DFT results

bare Ru(0001) surface, reaction Ru(C6H6)(chd) → Ru(chd)* + C6H6* (Ru(C6H6)(chd) = (benzene)(1,3-cyclohexadiene)ruthenium) at a full inhibitor layer of aniline (bound by aniline → C6H6N* + ½ H2; 1.9 per nm²), A = 1.57 nm² per cell by r²SCAN+rVV10 (remark: not checked against measurements; a higher saddle may lie on the way; from a constrained structure, not a true saddle; the inhibitors move aside, over an unknown barrier; the top may be a constrained point on the way into the layer) => energy of the transition state with respect to the separated reactants -0.02 eV, shift of the transition-state energy by the inhibitor, inhibited less uninhibited surface, each at its best site 3.08 eV
non-crystalline HfO$_2$ with 6.7 surface OH groups per square nanometer, reaction C2H5S* + H2O → EtSH + OH* at a full inhibitor layer of ethanethiol (bound by EtSH + OH* → C2H5S* + H2O; 3.3 per nm²), 10 Pa gas pressure, 1.19 nm² cell by transition-state theory on HSE06-D3(BJ)//r²SCAN+rVV10 (remark: r2SCAN+rVV10 missed its lab check on layers' densities and losses; one patch of a glass that a learned potential made; the reference surface relaxed to a lower form) => E$_a$ for desorption of the gaseous product (Arrhenius, 250 °C) 0.69 eV, log10 k$_{des}$ (k$_{des}$ in s⁻¹) for the gaseous product at 250 °C 10.5
methylated amorphous SiO2 (a model of SiOCH), with 2.8 Si-CH3 and 1.4 OH per nm², reaction O-H* + TiI4 → O-TiI3* + HI at a full inhibitor layer of (dimethylamino)trimethylsilane (bound by SiMe3(NMe2) + H* → SiC3H9* + C2H7N; 0.7 per nm²), 1.45 nm² cell by rev-vdW-DF2//r²SCAN+rVV10 (remark: not checked against measurements; one patch of a glass that a learned potential made; the slab may have a lower form) => energy of the transition state with respect to the separated reactants 0.56 eV, E$_a$ from the adsorbed state 1.11 eV, shift of the transition-state energy by the inhibitor, inhibited less uninhibited surface, each at its best site 0.59 eV, reaction energy with the products still adsorbed, referenced to the separated reactants 0.07 eV, net reaction energy with reactants and products at infinite separation 0.40 eV
clean TiN(100), reaction Si2Cl6 → SiCl3* + SiCl3* at a full inhibitor layer of butanethiol (bound by BuSH → C4H9S* + ½ H2; 5.6 per nm²), less one molecule per cell,, 10 Pa gas pressure, 1.78 nm² cell by transition-state theory on optB88-vdW//r²SCAN+rVV10 (remark: not checked against measurements; from a constrained structure, not a true saddle; the reference layer relaxed to a lower form; with estimated vibrations) => log k (base 10, k in s⁻¹) for the surface reaction from the adsorbed state at 400 °C -13.9
non-crystalline Al$_2$O$_3$ with 7.2 surface OH groups per square nanometer, reaction [C6H5N]H* + InMe3 → [C6H5N]InMe2* + CH4 (InMe3 = trimethylindium) at a full inhibitor layer of aniline (bound by aniline + OH* → C6H6N* + H2O; 4.5 per nm²), less one molecule per cell,, A = 1.11 nm² per cell by r²SCAN+rVV10 (remark: one patch of a glass that a learned potential made; the slab has a lower form) => reacting H-C distance at the transition state 1.45 Å, reacting In-N distance at the transition state 2.35 Å, reacting N-H distance at the transition state 1.28 Å, reacting In-C distance at the transition state 2.41 Å
bare Cu(111) surface, reaction [C8H17O3P]H* + RuO4 → [C8H17O3P]ORuO2(OH)* at a full inhibitor layer of octylphosphonic acid (bound by OctPO3H2 → PC8H18O3* + ½ H2; 5.4 per nm²), A = 1.48 nm² per cell by rev-vdW-DF2//r²SCAN+rVV10 (remark: not checked against measurements) => energy of the transition state with respect to the separated reactants 0.73 eV, E$_a$ from the adsorbed state 1.05 eV, reaction energy with the products still adsorbed, referenced to the separated reactants -0.91 eV
bare W(110), ZrCl4 adsorbed on a full inhibitor layer of butanethiol (bound by BuSH → C4H9S* + ½ H2; 6.1 per nm²), 1.48 nm² cell by transition-state theory on optB88-vdW//r²SCAN+rVV10 (remark: not checked against measurements; with estimated vibrations) => base-10 logarithm of the rate constant for desorption of the intact molecule in s⁻¹ at 150 °C 11.7, base-10 logarithm of the rate constant for desorption of the intact molecule in s⁻¹ at 250 °C 12.6